Within LAK on r²SCAN geometries, an O atom (bonded to 4 Zn at 1.94 to 2.03 Å) in amorphous gallium-zinc oxide (1:5 Ga:Zn) (defect-free, quenched sample 3) (remark: such values missed their lab check; a learned potential made the glass) is found to have a ¹⁷O quadrupolar coupling constant C_Q of 1.79 MHz.

Within HSE06 on r²SCAN geometries, an O atom (bonded to 1 In and 3 Zn; 3.45 Å from the defect) at interstitial H (charge +1; as a hydroxyl; nearest metals Zn at 2.3 Å, Zn at 2.4 Å, Zn at 2.6 Å, Zn at 2.6 Å and Zn at 2.6 Å) in amorphous indium-zinc oxide (1:2 In:Zn) (remark: such values missed their lab check; a learned potential made the glass) is found to have a ¹⁷O quadrupolar coupling constant C_Q of 1.79 MHz.

An O atom (bonded to 4 In at 2.19 to 2.39 Å) in amorphous indium-zinc oxide (2:1 In:Zn) (defect-free, quenched sample 3) was studied in LAK on r²SCAN geometries (remark: such values missed their lab check; a learned potential made the glass), where its ¹⁷O quadrupolar coupling constant C_Q equals -2.92 MHz.

An O atom (bonded to 3 In at 2.04 to 2.10 Å) in amorphous In-Ga oxide (In:Ga = 1:1) (defect-free, quenched sample 7) was studied in LAK on r²SCAN geometries (remark: such values missed their lab check; a learned potential made the glass), where its ¹⁷O quadrupolar coupling constant C_Q equals 4.56 MHz.